First-principles data

CuPt2Hf in I4/mmm, (100) surface plane, 5.9 Å film | PET-MAD-S 1.6 (machine-learned potential) | E_surf 2.32 J/m^2
zirconium dioxide (ZrO2) in C2/m, (010) surface plane, 16.3 Å film | DFT (LDA) (remark: doubtful: it includes the strain energy of another functional's geometry) | E_surf 1.54 J/m^2 [experiment: ZrO2 (monoclinic, P21/c): mean surface energy 3.4 J/m² (surface enthalpy, anhydrous surface, averaged over facets, calorimetry on nanoparticles)]
Y3N2 in R-3m, (11-20) surface plane, 6.9 Å film | HSE03 (remark: doubtful: it includes the strain energy of another functional's geometry) | E_surf 1.33 J/m^2
Y4SiAs2Se in I-4m2, (100) surface, 14.3 Å film | DFT-PBEsol | E_surf 0.78 J/m^2
CuGe in P63/mmc, (10-10) surface, 13.1 Å film | HSEsol+SOC (remark: doubtful: it includes the strain energy of another functional's geometry) | E_surf 1.04 J/m^2
Sc2Pt2In in P4/mbm, (101) surface, 12.1 Å film | DFT-HSE06 (remark: doubtful: it includes the strain energy of another functional's geometry) | E_surf 1.43 J/m^2
Mo4W2Ta2Ti in C2/m, (100) surface plane, 12.8 Å film | DFT-PBEsol | E_surf 3.43 J/m^2
Ga5InMg6 in C2/m, (010) surface plane, 19.3 Å film | HSEsol (remark: doubtful: it includes the strain energy of another functional's geometry) | E_surf 0.82 J/m^2
copper germanide (Cu3Ge) in I4/mmm, (100) surface plane, 3.7 Å film | PET-MAD-S 1.6 (machine-learned potential) | E_surf 1.29 J/m^2
AgLa2F8 in C2/m, (010) surface plane, 16.9 Å film | SevenNet-l3i5 (machine-learned potential) | E_surf 0.36 J/m^2
Al6RuSi2 in P-62m, (10-10) surface plane, 11.7 Å film | MS1 (remark: doubtful: it includes the strain energy of another functional's geometry) | E_surf 0.83 J/m^2
titanium aluminide (TiAl) in I4_1/amd, (001) surface plane, 6.6 Å film | DFT-r2SCAN | E_surf 1.78 J/m^2
AlNiPt2Co2 in P4mm, (110) surface plane, 5.7 Å film | DFT-PBEsol | E_surf 2.40 J/m^2
Al3AuRh2Zr3 in P-62m, (10-10) surface plane, 6.3 Å film | DFT-HSE06 (remark: doubtful: it includes the strain energy of another functional's geometry) | E_surf 2.15 J/m^2
InBaAs in Pnma, (100) surface plane, 7.8 Å film | r2SCAN+SOC | E_surf 0.74 J/m^2
Hf8Si in I4/mmm, (100) surface plane, 9.3 Å film | DFT-PBEsol | E_surf 2.05 J/m^2